Calculated properties

Task: estimate the RPBE at r2SCAN's lattice result for a complex of a missing gallium atom and nitrogen replacing oxygen (VGa–NO) in beta-Ga₂O₃ in C2/m (q = +3, 4-coordinate Ga and 3-coordinate O sites, point group C1 (approximately Cs)) (remark: the defect's name may not fit its relaxed structure).
Answer: mean N–O distance (defect N to 3 O neighbours) 1.348 Å